ordered Al₀.₂₅Ga₀.₇₅N (Pmm2, orthorhombic) was studied in LDA, where its volume per atom equals 12.7 Å³ per atom.